Computed values

Cu2La2Sb2N (space group I4/mmm, tetragonal) was studied in PET-OMAD-S (machine-learned potential), where its single-crystal elastic constant C44 equals 1.84 GPa and its polycrystalline Poisson's ratio ν (Hill average) equals 0.408.

Mg2Sn3 (space group R-3m) (on the lattice of Mg2In3) was studied in DFT-PBEsol, where its min. optical phonon freq. at Γ (imag. as negative) equals 26.58 cm^-1.

SrSn2Te3 (space group P-3m1, trigonal) was studied in MS0, where its harmonic average of the effective mass of holes over crystal directions equals 0.169 m0.

Cr2FeCoAl8 (space group I4/mmm, tetragonal) was studied in DFT-PBEsol (remark: not the ground state), where its net magnetization equals 0.36 μB/atom.

Within SG4, BaAuSeF (space group P4/nmm, tetragonal) is found to have a heat of formation of -1.89 eV/atom.

Hf2Ti3Ir (space group R-3m, rhombohedral) was studied in hybrid DFT (HSE06), where its average volume per atom equals 18.0 Å³/atom.

Within PET-OMAD-S (machine-learned potential), ordered CaMg0.5Cd1.5Sb2 (space group Cm, monoclinic) is found to have a bulk modulus B of 43 GPa.

Within vdW-DF-cx, WCdInF6 (space group P312) (remark: doubtful: the cells may be in different spin or electronic states, so their differences needn't come from the stated change) is found to have an average volume per atom of 20.0 Å³/atom.

Ti3PdAg2 (space group P4/mmm, tetragonal) was studied in PET-OMat-S (machine-learned potential), where its G_Hill equals 39.54 GPa, its polycrystalline Young's modulus (Hill) equals 106.1 GPa, its single-crystal elastic constant C11 equals 147.7 GPa, its single-crystal elastic constant C12 equals 85.27 GPa, its single-crystal elastic constant C13 equals 95.68 GPa and its single-crystal elastic constant C33 equals 164.3 GPa.

ordered Cs0.5Rb0.5LiSe (space group P4mm, tetragonal) was studied in MS2, where its calculated band gap equals 2.90 eV.

Within r2SCAN-L, ScInSe2 (space group P63/mmc, hexagonal) (under biaxial strain of +2% in the (0001) plane) is found to have a calculated band gap of 0.39 eV.

Within DFT (r2SCAN), La3ZnIn2 (space group P4/mmm, tetragonal) is found to have a density of states N(E) averaged over approximately E_F ± 0.2 eV of 0.799 states/eV per atom, a G_Hill of 25.21 GPa, a polycrystalline Young's modulus (Hill) of 64.62 GPa, a single-crystal elastic constant C11 of 68.77 GPa, a single-crystal elastic constant C12 of 36.50 GPa and a single-crystal elastic constant C13 of 41.79 GPa.

HfScCo (space group Ima2, orthorhombic) was studied in optB88-vdW, where its density of states N(E) averaged over approximately E_F ± 0.4 eV equals 1.109 states/eV per atom.

TiVB4 (space group P6/mmm, hexagonal) (2/2 superlattice) was studied in DFT-PBEsol, where its density of states N(E) averaged over approximately E_F ± 0.4 eV equals 0.277 states/eV per atom.

Within DFT (r2SCAN), delafossite ScCuO2 (space group R-3m, rhombohedral) (uniaxial strain ε = -2.4% along [0001]) is found to have a lattice constant a of 3.254 Å, a unit-cell edge length c of 16.69 Å, a crystal density of 4.575 g/cm3, an avg. NN distance r_NN of 1.881 Å, a minimum first-shell distance around Sc of 2.118 Å and a maximum first-shell bond length around scandium of 2.118 Å. As measured, unstrained ScCuO2 (delafossite, R-3m) has a = 3.22, c = 17.099 Å.

ordered In1.5Ga0.5STe2 (space group P1, triclinic) was studied in hybrid DFT (HSE06), where its calculated band gap equals 2.02 eV.

NiMoF6 (space group R-3, rhombohedral) was studied in DFT-PBEsol, where its single-crystal elastic constant C44 equals 43.28 GPa, its largest single-site spin moment (m_max) equals 1.514 μ_B, its polycrystalline Poisson's ratio ν (Hill average) equals 0.170, its isotropic aggregate V_P equals 3.937 km s⁻¹, its v_t (polycrystal) equals 2.482 km s⁻¹ and its θ_D^el equals 348.6 K.

Within hybrid DFT (HSE06), MnZnSn (space group P4/nmm, tetragonal) (remark: not the ground state) is found to have an average volume per atom of 19.6 Å³/atom.

Within DFT (r2SCAN), manganese telluride (MnTe) (space group Cmc21, orthorhombic) (uniaxial strain ε = +2.4% along [100]) is found to have a net magnetization of 0.00 μB/atom.

BaSrMgTe3 (space group Cmcm) was studied in r2SCAN+D3(BJ)-ATM, where its calculated E_g (direct) equals 2.165 eV.

CuSi (space group Immm, orthorhombic) was studied in HSEsol, where its min. optical phonon freq. at Γ (imag. as negative) equals 79.56 cm^-1.

Mn2GaC (space group C2/m, monoclinic) was studied in DFT (r2SCAN), where its heat of formation equals -0.16 eV/atom.

Within BLYP, Ag3TaSSe3 (space group R3m, rhombohedral) is found to have an electron effective mass m* of 0.43 m0.

Within HSE06+BSE, Na2TiTeO6 (space group R3, rhombohedral) (under biaxial strain of -1.6% in the (0001) plane) is found to have a lowest direct exciton binding energy of 1.026 eV, an energy of the lowest optically active exciton of 3.716 eV and a refractive index at λ = 589 nm from the Bethe–Salpeter equation of 2.024.

Within DFT-PBEsol, AgPbSeF (space group P4/nmm, tetragonal) (under biaxial strain of -0.5% in the (001) plane) is found to have an average volume per atom of 19.5 Å³/atom.

Within hybrid DFT (HSE06), indium(III) telluride (In2Te3) (space group I41md, tetragonal) is found to have a calculated band gap of 1.94 eV. Measurements on In2Te3 (F-43m) find a band gap of 1.0 eV (298 K).

Within HISS, In4N2PAs (space group R3m) is found to have a calculated band gap of 0.00 eV.

NaIBr2 (space group P63/mmc, hexagonal) was studied in rSCAN (remark: doubtful: it includes the strain energy of another functional's geometry), where its heat of formation equals -1.05 eV/atom.

Within DFT (r2SCAN), ordered Sn0.5Ge0.5Se0.5Te0.5 (space group R3m, rhombohedral) (under biaxial strain of +3% in the (0001) plane) is found to have a lattice strain perpendicular to the (0001) planes of -3.594 %.

Within DFT-PBEsol, Rb2KAt3 (space group P-3m1, trigonal) is found to have a θ_D^el of 91.86 K.

Li2GaScO4 (space group I-4, tetragonal) was studied in LDA+U, where its average volume per atom equals 11.1 Å³/atom.

Within DFT (LDA), BaCuGe3 (space group I4mm, tetragonal) is found to have an average volume per atom of 20.1 Å³/atom.